First-principles data

Task: estimate the r2SCAN+rVV10//rev-vdW-DF2 result for the reaction Ir(acac)* + H* → Ir* + Hacac* on Al/Ir-terminated IrAl(110) (Hacac: acetylacetone (enol), acac: acetylacetonate) (remark: this method puts whole depositions too far uphill).
Answer: reaction energy with each species adsorbed separately 0.87 eV

Q: What does rev-vdW-DF2 give for the reaction Ti(N(CH3)2)2Cl* + AlH(CH3)2Cl* → TiH(N(CH3)2)2Cl* + Al(CH3)2Cl* on Al-terminated γ-TiAl(110) (remark: this method puts whole depositions too far uphill; a bond is so stretched that an adsorbate may be little more than its pieces)?
A: The reaction energy with each species adsorbed separately is -0.39 eV.

Q: What does r2SCAN+rVV10 give for the reaction Ru(EtCp)2 → C14H17Ru* + H* (by C-H scission; Ru(EtCp)2 = bis(ethylcyclopentadienyl)ruthenium) at a full inhibitor layer of (dimethylamino)trimethylsilane (bound by SiMe3(NMe2) → SiC5H14N* + ½ H2; 2.0 per nm²), less one molecule per cell, on clean molybdenum (110) surface (1.54 nm² cell) (remark: not checked against measurements)?
A: The reaction energy with the products still adsorbed, referenced to the separated reactants is -2.68 eV.

Task: estimate the rev-vdW-DF2 result for Mo(NH2)Cl5* dissociation to Mo(NH2)Cl4* and Cl* on the Mo/N termination of β-Mo2N(001) (remark: this method puts whole depositions too far uphill).
Answer: reaction energy with each species adsorbed separately -3.07 eV

Task: estimate the optB88-vdW//rev-vdW-DF2 result for hydrogen loss from adsorbed Si3H8 (Si3H8* → SiH3SiH2SiH2* + H*) on the Si/Ti-terminated C54-TiSi2(131) slab with bulk axes a < b < c (remark: not checked against measurements; a bond is so stretched that an adsorbate may be little more than its pieces).
Answer: reaction energy with each species adsorbed separately -0.65 eV

Task: estimate the PBE0-D3(BJ) on r2SCAN+rVV10 geometries result for the reaction Si-H + NH3 → Si-NH2 + H2 of one molecule with one Si-H bond in a-SiCN:H (39 at.% H, Si36N22C28H54) (at one 1.49 Å bond picked as typical, with the attacked Si bonded to 1 H and 3 C, and the leaving H to 1 Si) (remark: the same calculation in r2SCAN+rVV10 missed its lab check on reaction energies; the glass is a bond-switching model).
Answer: ΔE_r (free gas + empty glass → reacted glass + free gaseous byproduct, < 0 if favorable) -0.39 eV

Q: What does r2SCAN+rVV10//rev-vdW-DF2 give for cyclo[CCCH2CH2CCHCH2CH]* + O* → cyclo[CCCH2CHCCHCH2CH]* + OH* on Ir(111) (remark: not checked against measurements)?
A: The reaction energy with each species adsorbed separately is 0.32 eV.

Task: estimate the HSE06-D3(BJ)//r2SCAN+rVV10 result for the reaction Si-H* + GeCl4 → Si-Cl* + GeHCl3 on H-passivated Si(100)-2×1 with each dimer atom bonded to one H (1.18 nm² cell) (remark: not checked against measurements).
Answer: reaction energy with the products still adsorbed, referenced to the separated reactants -0.83 eV, reaction energy to the fully separated products, referenced to the separated reactants -0.45 eV and ΔE_des (gaseous product) 0.38 eV

Q: What does r2SCAN+rVV10 give for the reaction H* + H* → H2(g) (recombinative desorption) at neighbouring atoms of two dimers in one row (Si-H and Si-H) on otherwise clean Si0.75Ge0.25(001)-2×1 (2.41 nm² cell) (remark: not checked against measurements; one random arrangement of the alloy)?
A: The reaction energy with products at infinite separation is 1.81 eV, the reaction energy to the adsorbed products, before desorption is 1.74 eV and the desorption energy of the volatile product is 0.06 eV.

Q: What does rev-vdW-DF2//r2SCAN+rVV10 give for the reaction Ru(dmpd)2 → C14H21Ru* + H* (by C-H scission, on the surface's metal atoms; Ru(dmpd)2 = bis(2,4-dimethylpentadienyl)ruthenium) on bare cubic TaN(100), distorted (1.54 nm² cell) (remark: not checked against measurements; its electronic state is in doubt; other bonds change too; the ideal slab's distortion is peculiar to this cell)?
A: The reaction energy with the products still adsorbed, referenced to the separated reactants is -4.22 eV.

Q: What does optB88-vdW//r2SCAN+rVV10 give for the reaction O-H* + SiH4 → O-SiH3* + H2 on methyl-terminated amorphous SiO2 with residual OH (2.8 Si-CH3 and 1.4 OH per nm²), a model of SiOCH (1.45 nm² cell) (remark: not checked against measurements; one patch of a glass that a learned potential made; the slab may have a lower form)?
A: The reaction energy with the products still adsorbed, referenced to the separated reactants is -1.10 eV, the reaction energy to the fully separated products, referenced to the separated reactants is -1.04 eV and the ΔE_des (gaseous product) is 0.06 eV.

Q: What does optB88-vdW//r2SCAN+rVV10 give for the reaction C6H11* + H2O → C6H12O + H* at a full inhibitor layer of 3-hexyne (bound by hexyne + H* → C6H11*; 2.8 per nm²) on Cu2O(100) with 5.6 bridging OH per nm² (a model of copper's native oxide) (1.43 nm² cell) (remark: r2SCAN+rVV10 missed its lab check on layers' densities and losses)?
A: The reaction energy with the products still adsorbed, referenced to the separated reactants is -0.62 eV, the reaction energy to the fully separated products, referenced to the separated reactants is 1.58 eV, the energy of the separated products relative to the separated reactants, with surface annealing is 0.59 eV and the ΔE_des (gaseous product) is 2.20 eV.